a C dangling bond with three Si neighbors and an added S atom near the polar 4H-SiC/SiO₂ interface (0.9 Å into the 4H-SiC from interface 2, the C face, (000-1), of 4H-SiC against SiO2) was studied in HISS (remark: one site in one model; a lower structure may be missing; its depth differs with its charge; the same calculation in HSE06 missed its lab check), where its ε(+1/0) − E_VBM, 4H-SiC equals 0.63 eV and its ε(0/-1) − E_VBM, 4H-SiC equals 2.53 eV.
an O vacancy with added 2 H near the interface of Al2O3 on 4H-SiC(0001) (0.8 Å into the amorphous Al2O3 from interface 1, the Si face, (0001), of 4H-SiC against Al2O3) was studied in HISS (remark: one site in one model; a metastable level in HSE06; the passivant doesn't stay bonded at the defect; the same calculation in HSE06 missed its lab check), where its ε(+4/+3) − E_VBM, 4H-SiC equals 1.10 eV.